{"compound": "H-transfer step from adsorbed CH3C(C)CCH3 to the Ru(0001) surface, CH3C(C)CCH3* → CH3C(C)CCH2* + H*", "method": "r2SCAN+rVV10//rev-vdW-DF2", "remark": "not checked against measurements", "surface reaction energy ΔE, each adsorbate in its own cell [eV]": -0.35}
{"compound": "a-SiO2 (4.1 OH/nm²)", "system": "reaction OH* + phenol → OPh* + H2O, 1.45 nm² supercell", "method": "rev-vdW-DF2//r2SCAN+rVV10", "remark": "r2SCAN+rVV10 missed its lab check on barriers; one patch of a glass that a learned potential made; the slab has a lower form", "ETS − E(separated reactants) [eV]": 0.38}
{"compound": "amorphous In-Ga mixed oxide with a molar In-to-Ga ratio of 1:1", "system": "O atom (bonded to 2 In and 1 Ga at 1.88 to 2.15 Å), quenched sample no. 2, free of defects", "method": "r2SCAN with semicore states", "remark": "such values missed their lab check; a learned potential made the glass", "¹⁷O quadrupolar coupling constant C_Q [MHz]": 5.33}
{"compound": "low-density non-crystalline InGaZnO4 (mass density 5.24 g/cm³)", "system": "O atom (bonded to 2 Ga and 1 Zn; 2.80 Å from the defect) at an O vacancy (charge +2; the missing O was bonded to 2 In and 1 Zn; nearest metals In at 2.0 Å, In at 2.1 Å, Zn at 2.3 Å, Ga at 3.1 Å and Zn at 3.2 Å)", "method": "HSE06 on r2SCAN geometries", "remark": "such values missed their lab check; a learned potential made the glass; includes a lasting rearrangement of the glass; the sign means little, as η is near 1", "¹⁷O quadrupolar coupling constant C_Q [MHz]": -3.09}
{"compound": "c-Si", "system": "F in an interstitial position next to O in an interstitial position, defect charge +1, near-Cs geometry, strictly C1", "method": "RPBE at r2SCAN's lattice", "average O–Si bond length (2 bonds of the defect O, 64-site supercell, single k-point) [Å]": 1.661, "minimum F-Si bond distance at the defect in the 64-site cell with one k-point [Å]": 1.752}
{"compound": "amorphous HfO2 with 6.7 OH per nm²", "system": "inhibitor layer of hexafluoroacetylacetone (enol) (bound by Hhfac + OH* → C5HO2F6* + H2O), 1.19 nm² cell", "method": "rev-vdW-DF2//r2SCAN+rVV10", "remark": "r2SCAN+rVV10 missed its lab check on layers' densities and losses; one patch of a glass that a learned potential made", "mean reaction energy of the molecules added between 0 and 0.8 per nm² [eV]": -0.68, "mean reaction energy of the molecules added between 0.8 and 1.7 per nm² [eV]": -0.77, "mean reaction energy of the molecules added between 1.7 and 2.5 per nm² [eV]": -0.41, "mean reaction energy of the molecules added between 2.5 and 3.3 per nm² [eV]": 0.69}
{"compound": "HCOOH* → CHOH* + O* on ethylbenzene-precovered Mo(110) (1.7 molecules/nm²)", "system": "1.75 nm² cell, PhEt: ethylbenzene", "method": "harmonic transition-state theory on optB88-vdW//rev-vdW-DF2", "remark": "the same calculation in rev-vdW-DF2 missed its lab check on clean surfaces' barriers; the search may have missed a lower arrangement of the layer", "log10 of the forward rate constant in s⁻¹ at 200 °C": 7.9, "log10 of the forward rate constant in s⁻¹ at 300 °C": 8.8, "log10 of the forward rate constant in s⁻¹ at 400 °C": 9.5, "log10 of the reverse reaction rate per site in s⁻¹ at unit coverages and 300 °C": -1.3}
{"compound": "gas-phase dissociative electron attachment e⁻ + Pt(cod) → Pt⁻ + cod", "system": "cod: 1,5-cyclooctadiene", "method": "PBE0-D3(BJ)//ωB97X-D3(BJ)", "remark": "not checked against measurements", "thermodynamic threshold (T = 0 K) [eV]": 0.62}